Formula, Symmetry, Case, Method, Remark, Result
"Mo(CH2CHCHCH2)2 + SiH4 → MoH(CH2CHCHCH2)2(SiH3) (gas phase, oxidative addition)", -, -, ωB97X-D3(BJ), -, "transition-state entropy at 298 K and 1 bar (relative to the separated reactants, triplet path) -145.2 J/(mol K); zero-point contribution to the transition-state enthalpy (relative to the separated reactants, triplet path) 7.3 kJ/mol"
amorphous In-Zn-O with In:Zn = 1:5, -, "O atom (neighbours Zn at 1.92 Å (which has 4 O), Zn at 1.94 Å (4 O), Zn at 1.96 Å (4 O), Zn at 2.02 Å (4 O)), defect-free, melt-quenched sample 2, broadened by 1 eV, energy scale aligned to the experimental peak of ZnO", LAK with a full core hole on r2SCAN geometries, not checked against measurements; a learned potential made the glass, "σ_peak (O K-edge absorption, 1st of 2 peaks) 1.04 Mb; σ_peak (O K-edge, 2nd of 2 peaks) 0.91 Mb"
amorphous In-Zn-O with In:Zn = 2:1, -, "O atom (bonded to 1 In and 3 Zn; 3.06 Å from the defect) at an O vacancy holding one H (charge +1; as H on metal; the missing O was bonded to 1 In and 2 Zn; nearest metals Zn at 1.9 Å, In at 1.9 Å, Zn at 2.4 Å, In at 3.4 Å and In at 3.5 Å)", HSE06 on r2SCAN geometries, such values missed their lab check; a learned potential made the glass, ¹⁷O quadrupole coupling constant (C_Q) 1.70 MHz
an NbOI2-type monolayer of NbOI2, -, "at +1% biaxial strain, relaxed from a polar start", r²SCAN, not checked against measurements, E_VBM − E_vac (top side) -5.512 eV; E_CBM w.r.t. the vacuum above the top surface -4.277 eV
a-InGaZnO (In:Ga:Zn = 1:3:2), -, nearest metal to an H on metal at interstitial H (charge -1), r2SCAN ΔSCF, "not checked against measurements; a learned potential made the glass; without the cell's charged background, about 0.2 eV higher per unit of positive charge; some sites include a lasting rearrangement of the glass; most sites probably have a lower form", "ΔEB(In 3d) relative to the In average in the defect-free film (minimum of 5 In sites) -0.56 eV; highest In 3d core-level shift among 5 In sites, relative to the mean In 3d binding energy of the defect-free film 0.19 eV"
monoclinic HfO2, #14, "Mg_Hf-V_O associate, at the O site with 3 Hf neighbors (average distance 2.08 Å), spin moment 1 μB in the +1 charge state and 0 μB in the 0 charge state", HSE06, "one charge is never the lowest (negative U); the host also self-traps holes; from an extrapolated curve; such barriers missed their lab check, and real ones can be far lower", "height of the crossing point above the initial-state minimum in the configuration coordinate diagram, hole capture at q = 0 0.05 eV; activation barrier for capture of a hole at charge 0, Marcus model 0.07 eV"
wet-etch step in which aqueous HF2⁻ breaks the Si-O bond of the SiO2 cluster model SiF3-OSi(OH)3, -, "with 1 more explicit water and 1 M etchant, adduct-forming associative path", DLPNO-CCSD(T)/CBS//B3LYP-D4 plus ωB97M-V/SMD solvation, "this method missed its lab check; with so few waters the separated reactants lie too high, so the etchant seems too reactive", "reactant-complex free energy at 25 °C, referenced to the free reactants 6.6 kJ/mol; ΔG_TS1 relative to the sum of the isolated reactants (Si–F bond making, T = 25 °C) 10.8 kJ/mol; Gibbs free energy at 25 °C of adduct intermediate Int1 referenced to the infinitely separated reactants -26.6 kJ/mol; ΔG‡ of TS2 (Si–F bond making with H transfer, 25 °C) measured from the separated reactants 2.7 kJ/mol; Gibbs free energy change from the separated reactants to the second intermediate, an adduct, at 25 °C -0.7 kJ/mol; Gibbs free energy change at 25 °C from the isolated reactants to the third transition state (transfer of hydrogen) 14.7 kJ/mol"
"Al-doped ferroelectric ZrO2 (Pca21, 12.5% cation substitution, 3.12% of O sites vacant for charge compensation) with dopants filling adjacent (001) cation planes one after another", -, "zero stress, Zr28Al4O62 supercell, homogeneous switching via Pbcm with O atoms crossing the cation planes", r²SCAN, not checked against measurements; the polar phase is strongly distorted, energy barrier for polarization reversal 104.3 meV per formula unit; total energy change on polarization reversal with the dopant configuration frozen -0.1 meV per formula unit; half the switched polarization along c 76.2 μC cm⁻²
germanium solute at the Σ11[1-10](113) symmetrical tilt grain boundary in face-centered cubic iridium, -, "solute swapped for an Ir atom 1.3 Å from the plane of the boundary, one per 0.86 nm² of boundary area", r²SCAN, this method missed its lab check, E_seg vs. substitutional solute in bulk Ir (E_seg < 0: segregation favored) -0.57 eV
clean Mo(110), -, "surface Mo atom (bonded to H and 10 Mo, and to Al of the adsorbate; 0.1 Å above the adsorbate-free surface's top heavy atom; one of 3 alike) beside reacted AlH3(NMe3) (split into C3H11AlN (on Mo) and H (on Mo)), 0.89 nm⁻² coverage", r2SCAN ΔSCF on r2SCAN+rVV10 geometries, "its lab check passed, but had no case like this; other products may be lower", "Mo 3d5/2 binding energy (referenced to the Fermi level, calibrated to one measured line) 227.63 eV; molybdenum 3d5/2 core-electron binding energy shift (ΔCEBE) from the same level in the substrate -0.26 eV; Mo 3d5/2 XPS shift due to initial-state effects, measured from the substrate's own peak -0.22 eV; screening component of the substrate-referenced molybdenum 3d5/2 binding-energy shift -0.04 eV"
clean Ru(0001), -, "band of the symmetric W-F stretch of F bonded to Ru and W (one mode per cell) at the reacting site before the step WF5* → WF4* + F* (earlier: WF6 dissociates at its bond to F), A_cell = 1.0 nm²", PBEsol, not checked against measurements, IR intensity per cell with the field normal to the surface 5.2 km/mol
4H-SiC, #186, "pair made of vanadium replacing silicon and an interstitial hydrogen atom, k configuration on the Si sublattice, M(q = +1) = 1 μ_B, M(q = 0) = 2 μ_B", HSE06 + one-dimensional multiphonon theory, "such values missed their lab check badly, and real capture can be far faster", "hole capture cross section by direct multiphonon emission at room temperature for the defect in charge state 0 6.2e-20 cm²; hole capture cross section by direct multiphonon emission at 150 K for the defect in charge state 0 4.5e-20 cm²; hole capture cross section by direct multiphonon emission at 450 K for the defect in charge state 0 1e-19 cm²; direct multiphonon hole capture coefficient at room temperature for the defect in charge state 0 5.7e-13 cm³/s; apparent activation energy Eσ for hole capture at charge 0, from the cross-section near 300 K 0.02 eV"
Si, #227, "Cr on Si's site at the 90° Shockley partial, Burgers vector 1/6⟨112⟩, line along ⟨110⟩, glide plane (111), core structure: glide set, with the double-period reconstruction, one defect per 15.4 Å of line", HSE06 on r2SCAN geometries, the same calculation in r2SCAN missed its lab check, "defect–dislocation binding energy at midgap EF, q = -1 at the core and q = 0 in the bulk, positive for attraction 0.86 eV; dislocation binding energy of the defect with charge 0, positive if attractive 0.59 eV; dislocation binding energy of the defect with charge -1, positive if attractive 1.16 eV"
gas-phase silylation Ni(dmap)2 + SiH2Cl2 → Ni(SiHCl2)(dmap) + Hdmap, -, "Hdmap: 1-dimethylamino-2-propanol, dmap: 1-dimethylamino-2-propoxide", ωB97M-V//ωB97X-D3(BJ), not checked against measurements, enthalpy of the transition state at 298 K relative to the separated reactants for step 2 of 2 on the triplet pathway 47.9 kJ/mol
ordered In0.5Al0.5P, #115, Cu_Al, DD-RSH-CAM, this charge state isn't settled, distance between Cu and its nearest neighbor P in the 0 charge state 2.37 Å; off-center displacement of Cu (charge state 0) 0.07 Å; distance between Cu and its nearest neighbor P in the -1 charge state 2.41 Å; off-center displacement of Cu (charge state -1) 0.00 Å; distance between Cu and its nearest neighbor P in the -2 charge state 2.37 Å; off-center displacement of Cu (charge state -2) 0.01 Å
SiI2OH* dissociation to SiIOH* and I* on Mo/Si-terminated t-MoSi2(110), -, -, RPBE//rev-vdW-DF2, not checked against measurements, reaction energy with each species adsorbed separately 0.02 eV
near-interface Ge dangling bond with two Si and one Ge back-bonds at SiO2 on strain-relaxed Si0.5Ge0.5(001), -, "0.5 Å into the Si0.5Ge0.5 from interface 2, total charge 0, reaction: Ge• + HCl → Ge-Cl + H", r2SCAN+rVV10, "one path at one site in one model; a route with other bond changes is lower; the released atom ends up bonded, not free; not checked against measurements", forward reaction barrier 0.49 eV; reverse barrier 1.19 eV
monoclinic ZrO2, -, "Se_O, charge +3, spin 1/2, on the O site with 3 Zr at a mean 2.09 Å, about C1 symmetry, nucleus: Zr with 6 O at 2.03 to 2.33 Å and 1 Se at 2.98 Å, 2.98 Å from the atom with the most spin", HSE06, this charge is never the stable one; the isotropic part is numerically unsure by about 3 MHz; the isotropic part lacks core polarization, ⁹¹Zr hyperfine interaction tensor eigenvalue closest to zero -2.10 MHz; intermediate-magnitude principal value of the ⁹¹Zr hyperfine tensor -2.99 MHz; ⁹¹Zr hyperfine interaction tensor eigenvalue of greatest magnitude -18.3 MHz
ScF3 (100) facet at its site of sixfold coordination, -, "reaction Sc(CO)* + 3 F* → Sc vacancy + ScF3(CO)(g) at a top Sc atom (originally bonded to 6 F), A = 1.62 nm² per surface cell", RPBE//r2SCAN+rVV10, not checked against measurements; a state may be metastable; includes a rearrangement of the surface; the vacancy's form may be peculiar to r2SCAN+rVV10, energy to desorb the etch product 3.62 eV
"hydroxylated MgO(111), with 13.1 bridging OH per nm²", -, "recoil ejection of Mg from the surface, Mg sitting 2.02 Å below the top atom, 6-fold coordinated to substrate O, one run after a 22.13 eV kick straight out along the normal, lateral cell area 0.91 nm², 0 K", r2SCAN molecular dynamics, -, height of the Mg atom above its initial position at 85.83 fs 6.52 Å
subsurface interstitial P under the Al-terminated Al3Ti(110) surface, -, "1.4 P atoms/nm², most stable site up to 2.15 Å deep", BEEF-vdW on rescaled rev-vdW-DF2 geometries, "the same calculation in rev-vdW-DF2 missed its lab check on pure metals; a host atom moved far off its site; metastable, as a structure with a displaced host atom lies over 1 eV lower", ΔE_abs for PH3(g) → P(abs) + 3/2 H2(g) (negative if exothermic) 0.88 eV; energy relative to the adsorbed state P* 1.83 eV
rutile TiO2, #136, "H_i, μ_tot(q = +1) = 0 μB, μ_tot(q = 0) = 1 μB", HSE06, depends on the cell's size; the host also self-traps holes; such energies were too low in their lab check, "Eem for hole capture at q = 0 (vertical, if radiative) 2.18 eV"
B at the Σ3 (112)[1-10] CTB in BCC W, -, "interstitial occupancy, solute areal density of 2.71×10¹⁴ cm⁻²", r2SCAN + Landauer transport, this method missed its lab check on pure metals' clean boundaries; may not be converged, solute contribution to the specific grain boundary resistance 0.239 fΩ m²; resistance-area product 1.23 fΩ m²; average electron reflection coefficient 50.8 %; G/A (Landauer) 0.4116 ×10¹⁵ S/m²
(101) surface of α-cristobalite SiO2 with 4.9 Q³ silanols/nm², -, "band of the O-H stretch of weakly hydrogen-bonded OH bonded to B (one mode per cell) at the reacting site before the step B-O-H* + HfCl4 → B-O-HfCl3* + HCl (earlier: BCl3 binds at O-H and loses Cl as HCl, then H2O replaces the grafted group's Cl with OH, releasing HCl (twice)), A_cell = 1.6 nm²", rev-vdW-DF2, -, mean bond length ⟨r⟩ of the stretching bonds 0.978 Å